Computed values

MgHg2S3 (Cmc21) by r2SCAN+rVV10 -> hole mass along the b-axis 1.0 m0, hole eff. mass (a direction) 1.1 m0, hole effective mass along c 1.7 m0
La5TaN6 (C2/m, monoclinic) by r²SCAN -> La 5d PDOS at EF (states/eV/La atom) 0.42, La 4f PDOS at EF (states/eV/La atom) 0.059, Ta 5d PDOS at EF (states/eV/Ta atom) 0.10, N 2p PDOS at EF (states/eV/N atom) 0.064